DFT results

When ordered Ba₀.₅Sr₀.₅TaO₃ [Fm3̄m, #225] is calculated with GGA-PBEsol, the softest optical mode frequency at q = 0 (negative if unstable) is 86.10 1/cm.
We ran MACE-MPA-0 (machine-learned potential) on PbCaTi₂O₆ [I4̄2m, #121] and found that its softest optical mode frequency at q = 0 (negative if unstable) is -132.9 1/cm.
When NbAs (niobium arsenide) [I4₁md, #109] is calculated with r²SCAN, the softest optical mode frequency at q = 0 (negative if unstable) is 147.8 1/cm.
We ran GGA-PBEsol on LiIn3 [Pm-3m] and found that its softest optical mode frequency at q = 0 (negative if unstable) is 69.73 1/cm.
When VSe₂ (vanadium diselenide) [P3̄m1, #164] (on the lattice of SnSe2) is calculated with PBE+D3(BJ), the softest optical mode frequency at q = 0 (negative if unstable) is -102.8 1/cm.
When ordered In₀.₅Al₀.₅As₀.₅Sb₀.₅ [Pmm2, #25] (+1% biaxial strain in the (001) plane) is calculated with PBE+D4, the softest optical mode frequency at q = 0 (negative if unstable) is 52.70 1/cm.
When RhCoAl2 [P4/mmm] is calculated with MACE-MPA-0 (machine-learned potential), the softest optical mode frequency at q = 0 (negative if unstable) is 143.9 1/cm.
When zinc blende aluminium phosphide [F4̄3m, #216] (+1.5% biaxial strain in the (001) plane) is calculated with RPBE, the softest optical mode frequency at q = 0 (negative if unstable) is 410.4 1/cm, the orientationally averaged electronic relative permittivity ε_r,∞ is 8.051, the mean long-wavelength refractive index is 2.837 and the extraordinary minus ordinary refractive index is -0.026. When unstrained AlP (F-43m) is measured, the electronic permittivity is 7.54. When unstrained AlP (zincblende, F-43m) is measured, the refractive index is 3 (298 K).
We ran GGA-PBEsol on BaPd2Sb2 [P4/mmm] and found that its softest optical mode frequency at q = 0 (negative if unstable) is 49.41 1/cm.
We ran GGA-PBEsol on sulvanite copper niobium sulfide [P4̄3m, #215] and found that its softest optical mode frequency at q = 0 (negative if unstable) is 90.10 1/cm.
When ordered Sn₀.₂₅Si₀.₇₅ [Fmm2, #42] (+0.75% biaxial strain in the (010) plane) is calculated with GGA-PBEsol, the softest optical mode frequency at q = 0 (negative if unstable) is 88.28 1/cm.
When L10 VIr [P4/mmm, #123] is calculated with GGA-PBEsol, the softest optical mode frequency at q = 0 (negative if unstable) is 179.2 1/cm.